Simulation summary

According to HSE06 on r2SCAN geometries, a Ga atom (bonded to 4 O; 3.91 Å from the defect) at interstitial H (charge -1; as H on metal; nearest metals In at 1.8 Å, Zn at 2.7 Å, Zn at 2.7 Å, Ga at 2.9 Å and Ga at 3.3 Å) in low-density amorphous InGaZnO₄ (5.24 g/cm³) (remark: such values missed their lab check; a learned potential made the glass; usually not the lowest form at this charge) has a ⁷¹Ga quadrupole coupling C_Q (eQV_zz/h) of 12.6 MHz.

At the r2SCAN+rVV10 level, the reaction iPrOH → OiPr* + H* (by O-H scission; iPrOH = isopropanol) on W (110), bare (surface cell area 1.13 nm²) shows a Bader net atomic charge of the reacting W at the saddle point of 0.14 e, a Bader net atomic charge of the reacting O at the saddle point of -1.16 e and a Bader net atomic charge of the reacting H at the saddle point of 0.25 e.

According to a collision-limit estimate on CCSD(T)//PBE0-D3(BJ) with Lindemann falloff, the gas-phase reaction Al(N(CH3)2)2(hfac) → Al(N(CH3)2)2 + hfac (hfac: hexafluoroacetylacetonate) (remark: not checked against measurements) has a common logarithm of an upper bound to k in s⁻¹ at 300 °C, N₂ bath gas at 100 Pa of -30.0.

According to r2SCAN, Ni at the Σ5 (310)[001] symmetric tilt grain boundary in fcc Cu (most stable site, one solute atom per 0.81 nm²) has a distance from the Ni solute to the nearest Cu atom of 2.43 Å, a Ni solute charge from Bader analysis of -0.08 e and a Voronoi volume of the Ni solute of 11.2 Å³.

According to HSE06 on r2SCAN+rVV10 geometries, Ti-doped antipolar orthorhombic Pbca Hf₀.₅Zr₀.₅O₂ with 6.25% of the cation sites occupied by Ti (epitaxially strained to the (001) plane of the polar phase at +2% biaxial strain, in its own lowest-energy orientation, single Hf₁₅Zr₁₅Ti₂O₆₄ SQS) (remark: not checked against measurements) has an offset of the highest occupied level from that of the polar Pca2_1 film, aligned at the anions of -0.09 eV and an anion-aligned conduction band edge, with the polar Pca21 film's conduction band edge as zero of -0.21 eV.

At the r2SCAN+rVV10 level, Al-doped polar orthorhombic HfO₂ (Pca2₁) with Al on 6.25% of cation sites and charge-compensating vacancies on 1.56% of O sites (film orientation (001), biaxial strain -1%, alloy model: one Hf₃₀Al₂O₆₃ SQS, domain state: single, tensor axes: 1 = long axis, 3 = P direction from the fluorite reference) (remark: not checked against measurements) shows a piezoelectric modulus d33,f of a laterally clamped film along the surface normal of -2.52 pm/V.

According to RPBE//rev-vdW-DF2, BHBr* → BBr* + H* on Mo(110) has an activation energy from the adsorbed reactant of 0.24 eV.

At the r2SCAN+rVV10 level, the reaction Si-O + HF → Si-F + H-O of one molecule with one Si-O bond in densified amorphous SiO2 (at one 1.65 Å bond picked for a low transition state, with the attacked Si bonded to 4 O, and the leaving O to 2 Si at an angle of 123° to the bond, before the molecule comes) (remark: the glass is a bond-switching model) shows a q_Bader(attacked Si) of 3.26 e and a leaving O Bader charge of -1.62 e.